First-principles data

Compound	Symmetry	Functional	4d-projected electron count per Ag site in the occupied bands	VBM-referenced center of mass of the occupied Ag 4d partial DOS [eV]	4d-projected electron count per Y site in the occupied bands	6s-projected electron count per Bi site in the occupied bands	VBM-referenced center of mass of the occupied Bi 6s partial DOS [eV]	6p-projected electron count per Bi site in the occupied bands
rhombohedral AgBiS8Y4	R3m	r²SCAN+rVV10	9.9	-2.46	1.7	2.0	-9.58	2.1